We ran TASK on a C dangling bond (backed by three Si) near the interface of SiO2 on the polar faces of 4H-SiC (model 4) (1.0 Å into the 4H-SiC from interface 2, the C face, (000-1), of 4H-SiC against SiO2) (remark: one site in one model; one charge is only metastable; the same calculation in HSE06 failed its lab check) and found that its Et − Ev (+1/0), 4H-SiC is -0.41 eV.